Simulation summary

- BiAuKRb (space group Ama2, No. 40): HSE06 calculated E_gap 1.3 eV
- ordered AlP0.2As0.6Sb0.2 (space group R3m, No. 160): HISS+SOC calculated E_g^dir 1.617 eV
- In2Pd3AgAu2 (space group C222, No. 21): r2SCAN (remark: without LO-TO splitting) highest phonon wavenumber at q = 0 (without LO–TO splitting) 176 cm^-1
- YRbS2 (space group P63/mmc, No. 194): LDA frequency of the lowest Γ-point optical mode (negative values denote imaginary frequencies) 51.49 cm^-1